Relaxed structures from a DFT study of an As dangling bond (backed by one As, one Ga and one In) near the interface of Al2O3 on As-terminated In0.5Ga0.5As(001)

They can include metastable forms and reference structures, such as a clean host or a free molecule. Learned potentials proposed many of the starting structures, and made any amorphous part.

A reaction's end (Al58As56Ga24H6In24NO81, net moment 1 μB), relaxed in r2SCAN:
250
Lattice="11.849 0 0 0 11.7451 0 -0.5169 -0.4714 31.2563" pbc="T T T"
As 0.909 0.727 0.225
As 7.981 2.096 0.198
As 4.178 4.755 0.225
As 8.132 7.78 0.247
As 10.669 4.889 0.42
H 5.284 5.782 0.41
As 0.699 6.543 0.506
As 3.465 9.367 0.646
As 9.62 9.742 0.614
In 11.821 2.785 1.537
In 5.807 8.759 1.534
Ga 2.655 11.495 1.595
Ga 8.542 0.044 1.716
In 5.76 2.965 1.651
Ga 2.646 5.76 1.902
Ga 9.023 5.987 1.864
In 11.714 8.658 1.862
As 4.123 1.345 2.986
As 10.096 1.428 3.09
As 7.405 4.45 3.096
As 4.206 7.235 3.179
As 7.267 10.218 3.185
As 1.435 4.147 3.278
As 1.408 10.17 3.304
As 10.154 7.346 3.505
In 5.668 -0.039 4.611
Ga 2.868 2.764 4.648
Ga 8.707 2.872 4.554
In 11.597 11.667 4.645
In 11.735 5.684 4.742
In 5.733 5.752 4.671
Ga 2.826 8.679 4.663
Ga 8.662 8.805 4.745
As 1.434 1.343 6.1
As 7.334 1.405 6.054
As 4.18 4.245 6.143
As 10.038 4.275 6.134
As 1.467 7.221 6.145
As 7.299 7.274 6.136
As 4.143 10.199 6.125
As 10.048 10.233 6.183
Ga 2.769 -0.107 7.586
Ga 8.679 -0.037 7.573
In 5.777 2.816 7.614
In 11.69 2.826 7.57
Ga 2.808 5.744 7.573
Ga 8.686 5.801 7.564
In 5.733 8.746 7.619
In 11.677 8.702 7.575
As 10.067 1.383 9.04
As 1.421 4.318 9.045
As 4.141 7.222 9.041
As 10.05 7.256 9.046
As 4.147 1.355 9.064
As 7.337 4.343 9.057
As 1.413 10.181 9.056
As 7.347 10.232 9.06
In 11.656 -0.092 10.508
Ga 2.79 2.853 10.494
Ga 8.723 2.875 10.474
In 5.712 5.777 10.541
In 11.632 5.763 10.5
Ga 2.773 8.682 10.484
Ga 8.706 8.756 10.517
In 5.755 -0.08 10.555
As 1.39 1.425 11.945
As 1.359 7.257 11.948
As 4.184 10.102 11.942
As 7.354 1.465 11.97
As 4.134 4.285 12.027
As 10.073 4.269 11.992
As 7.315 7.276 11.964
As 10.084 10.21 12.017
Ga 2.802 -0.105 13.246
Ga 8.738 0.031 13.411
Ga 2.681 5.768 13.387
Ga 8.664 5.763 13.358
In -0.176 2.84 13.523
In 5.806 2.891 13.54
In -0.183 8.71 13.498
In 5.762 8.698 13.536
As 4.136 1.272 14.758
As 9.97 7.182 14.846
As 1.483 10.296 14.797
As 7.41 10.322 14.845
As 4.027 7.175 14.865
As 10.08 1.412 15.047
As 1.362 4.373 14.995
As 7.333 4.484 15.016
Ga 2.805 2.755 16.208
Ga 2.88 8.865 16.245
In 5.642 -0.165 16.344
Ga 8.766 8.82 16.268
In -0.174 -0.195 16.444
Ga 8.7 2.996 16.442
In 5.512 5.777 16.518
In 11.514 5.808 16.458
As 0.771 7.997 17.443
As 6.602 7.99 17.513
As 4.565 3.589 17.639
H 8.399 0.399 17.699
As 1.747 1.111 17.677
As 7.288 1.436 17.718
As 10.669 9.512 17.843
As 4.705 9.613 17.849
As 10.047 4.48 18.218
H 1.072 7.728 18.904
Al 3.046 3.92 19.406
O 9.538 11.444 19.631
O 1.447 4.63 19.742
H 0.572 10.428 19.654
Al -0.093 3.675 19.835
O 6.923 5.863 19.796
O -0.018 1.834 19.88
Al 6.938 7.798 19.926
Al 8.686 5.68 19.967
H 2.112 10.237 20.064
Al 7.398 1.752 20.159
O 6.903 9.572 20.176
Al 10.286 1.054 20.327
N 1.274 10.755 20.323
O 4.416 0.287 20.383
Al 1.545 0.955 20.353
O 9.073 2.348 20.422
O 8.781 7.462 20.404
O 2.77 2.433 20.505
O 3.871 5.165 20.457
Al 8.284 10.631 20.468
Al 5.587 10.779 20.609
O 6.02 2.737 20.732
Al 5.511 5.701 20.845
O 7.079 0.147 20.866
Al 4.434 1.895 20.873
Al 2.18 5.86 21.023
O 5.475 7.467 21.097
O 2.625 7.564 21.349
O 11.25 3.735 21.546
O 8.837 4.865 21.551
O 0.464 6.246 21.692
Al 9.788 8.231 21.735
O 11.477 8.811 21.816
O 9.069 9.877 21.864
Al 9.425 3.211 22.013
Al 4.143 8.281 22.015
O 4.737 10.001 22.018
O 1.098 0.673 22.131
O 10.386 0.75 22.097
Al 0.774 10.559 22.236
O 6.303 5.069 22.353
Al 1.025 7.844 22.371
Al 6.203 3.275 22.494
O 2.296 4.937 22.539
O 7.828 2.484 22.621
O 4.382 2.656 22.553
Al 0.41 4.742 22.711
Al 7.999 5.732 22.875
Al 2.82 3.379 22.989
O 9.129 7.126 23.006
O 1.935 9.445 22.972
Al 9.783 11.026 22.996
Al -0.123 1.728 23.052
O 1.136 3.013 23.4
O 10.247 2.845 23.625
Al 4.81 10.97 23.581
O 5.931 0.759 23.728
O 4.083 7.704 23.721
O 11.363 10.693 23.68
O 8.509 -0.079 24.004
Al 7.551 1.41 24.003
O 1.192 7.406 24.112
O 3.583 0.532 24.155
O 6.132 3.207 24.328
O 8.423 4.715 24.309
O -0.353 5.159 24.323
O 6.14 9.983 24.346
Al 4.699 1.934 24.494
O 7.024 6.712 24.454
Al 2.544 8.63 24.544
O 0.274 1.243 24.739
O 3.251 3.257 24.744
Al 8.751 7.52 24.73
O 8.987 9.209 24.685
Al 10.067 4.163 24.827
Al 5.297 7.119 24.847
O 3.777 9.974 24.835
Al 7.751 10.329 24.936
Al 6.72 4.776 25.068
Al -0.087 -0.354 25.246
Al 1.525 2.38 25.288
O 5.022 5.435 25.328
Al 0.752 6.189 25.316
Al 3.028 -0.304 25.684
O 7.937 1.65 25.775
Al 3.563 4.608 25.904
O 1.369 10.668 25.874
O 2.38 5.842 25.956
O 9.586 6.8 26.037
Al 5.332 9.841 25.979
O 4.984 1.964 26.297
O 5.315 8.087 26.33
O 2.283 8.406 26.322
O 10.451 0.112 26.399
O 2.48 1.265 26.353
O 9.91 3.415 26.422
O 0.921 3.559 26.366
Al 9.549 1.656 26.585
O 7.093 10.253 26.576
Al 6.609 2.394 26.7
O 6.875 4.155 26.711
O 0.288 6.75 26.945
O 4.419 11.078 26.892
O 11.153 9.253 27.225
Al 10.546 7.561 27.278
Al 1.153 9.519 27.316
O 3.502 3.824 27.516
Al 2.137 6.96 27.481
Al 3.529 2.005 27.582
Al 10.685 10.853 27.904
Al 1.106 3.609 28.075
Al 5.207 7.611 28.061
O 3.842 6.501 28.235
Al 7.738 9.999 28.205
Al 9.714 3.708 28.257
Al 6.784 4.86 28.325
O 8.479 8.443 28.309
O 9.409 1.925 28.355
O 6.94 2.031 28.367
O 6.607 6.595 28.44
O 0.517 11.104 28.354
O 9.091 11.123 28.608
O 1.892 2.104 28.705
O 11.348 4.096 28.74
O 1.687 5.277 28.742
O 1.788 8.436 28.662
Al 4.79 11.192 28.653
O 8.49 4.91 28.753
O 4.722 9.141 28.816
O 4.507 1.311 28.924
O 10.358 6.769 28.885
Al 3.631 4.884 29.007
O 6.601 11.148 29.001
Al 8.028 0.798 29.146
Al 8.467 6.853 29.093
O 5.463 4.094 29.205
O 3.013 11.032 29.215
Al 1.576 0.424 29.363
Al -0.076 5.737 29.36
Al 3.066 9.269 29.588
Al 5.734 2.352 29.657
H 9.516 9.478 30.438

A reaction's end (Al58As56Ga24H6In24NO81, net moment 1 μB), relaxed in HSE06:
250
Lattice="11.849 0 0 0 11.7451 0 -0.5169 -0.4714 31.2563" pbc="T T T"
As 0.923 0.785 0.238
As 7.931 2.123 0.189
As 4.173 4.78 0.206
H 5.274 5.82 0.341
As 8.127 7.801 0.268
As 10.711 4.958 0.407
As 0.725 6.61 0.492
As 9.604 9.76 0.632
As 3.469 9.407 0.657
In -0.011 2.848 1.537
In 5.812 8.8 1.543
Ga 2.677 11.554 1.597
Ga 8.532 0.086 1.718
In 5.747 3.024 1.657
Ga 2.662 5.816 1.895
Ga 9.034 6.031 1.866
In 11.72 8.714 1.866
As 4.134 1.404 3.005
As 10.1 1.488 3.076
As 7.408 4.499 3.095
As 4.219 7.287 3.182
As 7.262 10.269 3.191
As 1.437 4.216 3.279
As 1.414 10.232 3.301
As 10.172 7.392 3.506
In 5.68 0.021 4.628
In 11.607 -0.007 4.642
Ga 8.715 2.929 4.561
Ga 2.869 2.833 4.661
In 5.75 5.814 4.679
Ga 2.831 8.74 4.669
Ga 8.674 8.863 4.748
In 11.75 5.749 4.762
As 1.424 1.423 6.114
As 7.336 1.473 6.071
As 10.047 4.342 6.145
As 7.302 7.343 6.148
As 4.148 10.267 6.137
As 4.188 4.321 6.154
As 1.467 7.297 6.165
As 10.058 10.307 6.183
Ga 2.773 -0.025 7.598
Ga 8.689 0.035 7.593
In 5.782 2.893 7.629
In 11.693 2.909 7.6
Ga 2.816 5.822 7.598
Ga 8.697 5.874 7.581
In 5.739 8.818 7.635
In 11.681 8.789 7.592
As 4.149 1.441 9.082
As 10.075 1.462 9.068
As 1.414 4.412 9.078
As 7.337 4.422 9.076
As 4.147 7.307 9.07
As 10.057 7.343 9.064
As 1.407 10.276 9.073
As 7.346 10.308 9.081
In 11.672 0.009 10.549
Ga 2.793 2.945 10.525
Ga 8.726 2.959 10.504
In 11.645 5.883 10.54
Ga 2.769 8.781 10.505
Ga 8.71 8.836 10.547
In 5.756 0.004 10.571
In 5.722 5.859 10.566
As 1.395 1.53 11.998
As 7.34 1.551 11.995
As 10.083 4.375 12.011
As 1.345 7.404 12.001
As 7.307 7.365 12.002
As 4.18 10.2 11.967
As 10.1 10.295 12.044
As 4.135 4.387 12.055
Ga 2.812 -0.01 13.3
Ga 8.755 0.121 13.416
Ga 8.659 5.847 13.392
Ga 2.68 5.893 13.406
In -0.153 2.993 13.567
In 5.78 2.963 13.569
In 5.729 8.78 13.563
In -0.174 8.865 13.6
As 4.129 1.362 14.834
As 7.386 10.415 14.844
As 10.003 7.25 14.889
As 4.006 7.284 14.932
As 1.501 10.452 14.918
As 10.076 1.532 15.032
As 1.386 4.546 15.03
As 7.317 4.547 15.031
Ga 2.819 2.907 16.239
Ga 8.645 8.816 16.214
In 5.667 -0.078 16.389
Ga 2.744 8.862 16.381
In -0.028 0.199 16.495
Ga 8.733 3.105 16.467
In 5.493 5.816 16.524
In -0.252 6.003 16.587
As 6.601 8.015 17.534
As 10.809 9.633 17.462
H 8.499 0.433 17.699
As 7.376 1.46 17.725
As 4.642 3.605 17.689
As 1.361 1.926 17.896
As 0.799 8.09 17.851
As 4.769 9.661 17.875
As 10.069 4.484 18.184
H 2.706 11.102 18.945
H 1.266 10.407 19.286
Al 3.01 3.858 19.401
Al -0.011 3.479 19.664
N 2.036 10.944 19.693
O 9.599 11.207 19.698
O 1.465 4.626 19.761
O 6.929 5.837 19.793
Al 8.699 5.627 19.916
Al 6.952 7.733 19.938
Al 7.433 1.667 20.166
O 6.909 9.479 20.238
O -0.066 1.652 20.264
O 4.468 0.29 20.358
Al 1.571 0.951 20.437
O 8.832 7.403 20.369
H 2.509 10.34 20.362
Al 10.276 0.782 20.527
O 9.129 2.139 20.476
O 3.878 5.08 20.509
Al 8.286 10.518 20.546
Al 5.581 10.711 20.542
O 6.087 2.705 20.722
O 7.089 0.062 20.842
O 2.766 2.407 20.786
Al 5.522 5.633 20.848
Al 4.51 1.88 20.883
Al 2.171 5.812 21
O 5.489 7.395 21.109
O 11.202 3.81 21.371
O 2.658 7.502 21.378
O 8.806 4.811 21.505
O 0.434 6.287 21.638
Al 9.821 8.139 21.701
Al 9.468 3.188 21.915
O -0.334 8.841 21.874
O 9.038 9.717 21.927
O 1.045 0.196 22.048
Al 4.183 8.212 22.022
O 4.7 9.958 21.985
O 10.37 0.384 22.274
O 6.328 5.027 22.365
Al 1.08 7.772 22.376
Al 6.258 3.237 22.489
O 2.159 4.813 22.487
O 7.862 2.44 22.619
O 4.475 2.623 22.559
Al 0.317 4.736 22.552
Al 0.539 10.335 22.617
Al 2.779 3.224 22.75
Al 8.03 5.669 22.859
Al -0.168 1.482 23.023
O 9.172 7.061 22.993
O 1.906 9.346 23.026
O 1.172 2.685 23.227
Al 9.644 10.688 23.277
O 10.301 2.752 23.486
Al 4.775 10.92 23.566
O 5.905 0.698 23.73
O 4.101 7.653 23.729
Al 7.507 1.397 24.013
O 11.261 10.469 23.998
O 8.419 -0.113 24.085
O 3.555 0.474 24.109
O 1.222 7.281 24.096
O -0.35 5.047 24.231
O 6.197 3.126 24.335
O 8.464 4.66 24.29
Al 4.662 1.903 24.432
O 7.047 6.679 24.436
O 6.066 9.917 24.367
O 8.899 9.256 24.541
O 3.212 3.221 24.608
Al 2.555 8.512 24.568
O 0.222 1.142 24.736
Al 10.099 4.014 24.738
Al 8.73 7.534 24.674
Al 5.312 7.047 24.842
O 3.721 9.92 24.838
Al 6.753 4.718 25.044
Al 7.632 10.324 24.986
Al 1.524 2.333 25.138
O 5.043 5.355 25.273
Al 0.784 6.028 25.268
Al -0.114 -0.38 25.428
Al 3.004 -0.332 25.662
O 7.896 1.609 25.799
Al 3.556 4.526 25.809
O 2.424 5.806 25.927
O 9.53 6.911 26.027
Al 5.246 9.769 25.991
O 1.371 10.664 25.978
O 4.93 1.971 26.248
O 0.928 3.554 26.219
O 2.454 1.259 26.264
O 5.275 8.013 26.322
O 2.241 8.363 26.329
O 9.913 3.332 26.365
O 10.406 0.086 26.508
Al 9.483 1.606 26.624
O 7.024 10.163 26.613
Al 6.555 2.379 26.672
O 6.879 4.132 26.699
O 0.281 6.663 26.862
O 4.388 11.065 26.867
Al 10.596 7.505 27.24
O 11.135 9.217 27.253
Al 1.138 9.484 27.356
Al 3.474 1.982 27.521
O 3.446 3.795 27.459
Al 2.115 6.904 27.456
Al 1.09 3.596 27.949
Al 10.623 10.789 27.991
Al 5.18 7.566 28.063
Al 9.685 3.694 28.21
O 3.812 6.469 28.237
O 6.867 2.006 28.342
Al 6.762 4.83 28.314
Al 7.653 9.989 28.263
O 9.335 1.936 28.369
O 6.582 6.56 28.447
O 8.393 8.458 28.419
O 0.452 11.055 28.419
O 1.828 2.072 28.609
O 9.015 11.117 28.645
Al 4.732 11.19 28.629
O 11.331 4.063 28.65
O 8.472 4.891 28.733
O 1.651 5.239 28.692
O 1.768 8.384 28.667
O 10.348 6.736 28.841
O 4.69 9.112 28.782
O 4.432 1.301 28.887
Al 3.594 4.844 28.961
O 6.524 11.158 29.013
Al 8.446 6.84 29.092
Al 7.959 0.805 29.154
O 5.413 4.069 29.159
O 2.966 10.998 29.178
Al 1.54 0.416 29.347
Al -0.116 5.671 29.367
Al 5.664 2.33 29.627
Al 3.046 9.238 29.58
H 9.492 9.491 30.454

A reaction's end (Al58As56Ga24H6In24NO81, net moment 1 μB), relaxed in HSE06:
250
Lattice="11.849 0 0 0 11.7451 0 -0.5169 -0.4714 31.2563" pbc="T T T"
As 0.929 0.738 0.207
As 7.957 2.086 0.233
As 4.153 4.716 0.185
As 8.119 7.748 0.255
As 10.652 4.825 0.377
H 5.254 5.745 0.388
As 0.659 6.494 0.479
As 3.46 9.339 0.625
As 9.598 9.695 0.636
In 11.806 2.754 1.548
In 5.789 8.726 1.541
Ga 2.652 11.468 1.586
Ga 8.524 0.006 1.733
In 5.716 2.938 1.667
Ga 9.005 5.929 1.838
Ga 2.624 5.715 1.876
In 11.691 8.604 1.867
As 4.11 1.301 2.995
As 10.09 1.385 3.092
As 7.381 4.409 3.091
As 4.19 7.188 3.158
As 7.249 10.174 3.189
As 1.414 4.117 3.274
As 1.39 10.129 3.281
As 10.138 7.277 3.491
Ga 8.689 2.826 4.56
In 5.655 11.66 4.624
Ga 2.844 2.72 4.656
In 5.713 5.714 4.671
Ga 2.806 8.633 4.654
Ga 8.649 8.745 4.746
In 11.586 11.612 4.65
In 11.719 5.64 4.756
As 1.415 1.29 6.106
As 7.317 1.357 6.061
As 4.171 4.199 6.142
As 10.027 4.225 6.138
As 1.448 7.178 6.147
As 7.279 7.223 6.141
As 4.128 10.146 6.121
As 10.038 10.175 6.182
Ga 8.663 -0.095 7.585
In 5.76 2.764 7.627
In 11.672 2.771 7.579
Ga 2.789 5.691 7.585
Ga 8.672 5.747 7.579
In 11.662 8.65 7.593
In 5.715 8.697 7.626
Ga 2.757 11.579 7.601
As 10.061 1.324 9.046
As 4.126 7.175 9.045
As 4.144 1.29 9.076
As 1.402 4.254 9.054
As 7.322 4.286 9.07
As 10.044 7.197 9.063
As 1.395 10.123 9.073
As 7.322 10.177 9.072
In 11.645 -0.142 10.529
Ga 2.773 2.779 10.514
Ga 8.714 2.811 10.493
In 5.694 5.728 10.544
In 11.62 5.696 10.523
Ga 2.756 8.619 10.515
Ga 8.69 8.702 10.533
In 5.742 -0.142 10.593
As 1.376 1.355 11.982
As 7.357 1.4 11.996
As 4.132 4.221 12.019
As 10.076 4.192 12.019
As 1.352 7.172 11.976
As 7.292 7.217 11.972
As 4.157 10.049 11.977
As 10.074 10.159 12.025
Ga 2.779 -0.172 13.327
Ga 2.668 5.653 13.419
Ga 8.647 5.692 13.361
Ga 8.756 -0.02 13.461
In 5.788 2.826 13.539
In 5.742 8.638 13.549
In -0.189 8.657 13.491
In -0.179 2.769 13.58
As 4.114 1.272 14.791
As 9.938 7.155 14.815
As 7.356 10.292 14.85
As 4.042 7.06 14.874
As 1.414 10.211 14.858
As 7.322 4.403 15.03
As 10.13 1.321 15.136
As 1.374 4.272 15.074
Ga 2.911 8.785 16.201
Ga 8.703 8.766 16.227
In 5.595 -0.178 16.362
Ga 2.748 2.606 16.385
In 11.524 5.835 16.414
Ga 8.709 2.928 16.455
In 5.538 5.703 16.558
In -0.099 -0.24 16.656
As 6.579 7.958 17.491
H 8.418 0.315 17.719
As 2.108 0.674 17.745
As 4.573 3.522 17.736
As 7.317 1.361 17.756
As 0.79 8.22 17.775
As 4.692 9.565 17.809
As 10.462 9.473 17.857
As 10.002 4.541 18.226
H 0.682 7.13 18.851
N 1.379 9.589 18.948
H 2.325 9.398 19.263
Al 3.021 3.965 19.431
O 9.623 -0.197 19.744
H 0.762 9.622 19.75
O 1.424 4.68 19.754
O 6.892 5.922 19.817
Al -0.156 3.775 19.854
Al 6.934 7.865 19.894
O 0.003 1.989 19.976
Al 8.646 5.729 19.965
Al 1.57 1.072 20.07
Al 7.481 1.758 20.184
O 6.955 9.641 20.169
O 4.546 0.362 20.31
O 8.784 7.506 20.397
Al 10.409 1.09 20.511
O 9.14 2.368 20.522
O 3.838 5.185 20.547
Al 8.357 10.689 20.494
Al 5.662 10.849 20.642
O 2.765 2.513 20.653
O 6.111 2.803 20.704
Al 4.514 1.973 20.758
Al 5.49 5.769 20.866
O 7.154 0.183 20.952
Al 2.151 5.862 21.037
O 5.473 7.536 21.081
O 1.143 -0.089 21.297
O 2.66 7.542 21.409
O 11.156 3.9 21.583
O 8.751 4.986 21.599
O 0.414 6.414 21.599
Al 9.849 8.269 21.657
O -0.292 8.917 21.836
O 9.149 9.899 21.867
Al 9.348 3.355 22.014
Al 4.171 8.334 22.014
O 4.758 10.054 22.017
O 10.508 0.767 22.285
O 6.253 5.146 22.394
Al 1.102 7.877 22.384
Al 0.658 10.435 22.39
O 4.431 2.669 22.493
Al 6.193 3.345 22.453
O 2.009 4.783 22.492
O 7.81 2.576 22.646
Al 0.21 5.008 22.624
Al 2.729 3.214 22.718
Al 7.935 5.917 22.914
O 9.285 7.19 22.98
O 1.94 9.422 23.031
Al 9.739 10.877 23.215
Al 11.43 1.873 23.329
O 1.255 2.452 23.294
Al 4.806 10.996 23.582
O 5.904 0.765 23.745
O 10.121 3.028 23.667
O 4.12 7.742 23.716
O 11.411 10.749 23.825
O 8.478 0.044 24.013
Al 7.482 1.504 24.013
O 3.552 0.53 24.112
O 1.254 7.318 24.08
O 7.098 7.068 24.228
O 6.13 3.169 24.305
O -0.385 5.193 24.312
Al 4.648 1.959 24.427
O 8.33 4.877 24.379
O 6.141 10.026 24.371
O 9.053 9.458 24.511
O 3.239 3.312 24.601
Al 8.814 7.737 24.615
Al 2.595 8.586 24.556
Al 5.404 7.197 24.783
O 3.778 9.986 24.846
Al 9.976 4.314 24.894
O -0.003 1.417 24.997
Al 7.72 10.468 24.954
Al 6.691 4.649 25.093
Al 1.55 2.408 25.193
O 5.122 5.492 25.254
Al 0.836 6.107 25.314
Al -0.114 -0.262 25.399
Al 3.036 -0.28 25.665
O 7.909 1.685 25.804
Al 3.608 4.625 25.796
O 2.492 5.918 25.932
O 9.59 7 25.947
O 1.37 10.756 25.928
Al 5.33 9.86 25.989
O 1.008 3.7 26.225
O 2.475 1.318 26.27
O 4.952 1.991 26.251
O 5.34 8.103 26.312
O 2.243 8.451 26.308
O 9.873 3.472 26.441
O 10.342 0.071 26.483
Al 9.532 1.688 26.601
O 7.121 10.264 26.589
O 6.83 4.114 26.741
Al 6.565 2.353 26.753
O 0.314 6.724 26.899
O 4.428 11.125 26.87
Al 10.604 7.566 27.234
O 11.159 9.266 27.258
Al 1.151 9.567 27.332
O 3.522 3.869 27.44
Al 3.513 2.049 27.525
Al 2.163 6.998 27.465
Al 1.127 3.67 27.961
Al 5.22 7.63 28.045
Al 10.644 10.841 27.984
O 3.848 6.54 28.243
Al 9.707 3.725 28.301
Al 6.771 4.862 28.337
Al 7.705 10.032 28.251
O 6.91 2.036 28.415
O 9.387 1.952 28.367
O 6.602 6.595 28.419
O 8.415 8.48 28.373
O 0.485 11.137 28.364
O 1.869 2.142 28.604
O 1.794 8.461 28.645
Al 4.766 11.233 28.634
O 11.373 4.116 28.661
O 8.477 4.93 28.746
O 1.699 5.304 28.689
O 9.063 11.131 28.705
O 10.355 6.769 28.819
O 4.72 9.17 28.774
O 4.468 1.351 28.887
Al 3.63 4.902 28.962
O 6.56 11.185 29.002
Al 8.453 6.874 29.09
Al 8.008 0.82 29.196
O 5.44 4.11 29.203
O 2.997 11.051 29.182
Al 1.57 0.47 29.34
Al -0.07 5.743 29.325
Al 3.076 9.288 29.576
Al 5.682 2.368 29.686
H 9.495 9.436 30.463
